At the DFT-r2SCAN level, Al5 As3 In3 Sb5 (R3m) (remark: doubtful: the gap is so narrow that the bands may be crossed or inverted) shows a theoretical bandgap of 0.11 eV.
At the PET-MAD-S 1.6 (machine-learned potential) level, C15 HfW2 shows an incompressibility of 171 GPa.